First-principles data

With DFT (r2SCAN), we obtain for Mn substituting for Al at the coincidence interface of Al3Sc(111) with N-terminated wurtzite AlN(000-1) (most stable site, one solute atom per 1.16 nm², matched at 4:13 surface cells, rotated by 13.9°, AlN strained by 3.2% and 3.2%) (remark: an idealized interface, with no sites tried inside the AlN) a shortest Mn–Al interatomic distance involving the solute of 2.54 angstrom, a shortest Mn–Sc interatomic distance involving the solute of 2.85 angstrom, a Q_Bader(Mn solute) of -0.44 e, a μ_Hirshfeld(Mn solute) of 3.38 μB and a manganese solute atomic volume from Voronoi analysis of 17.0 Å3.